1. Ir8AgPtCu2 intermetallic (Imm2): DFT (LDA) (remark: doubtful: it includes the strain energy of another functional's geometry) enthalpy of formation 0.2 eV atom⁻¹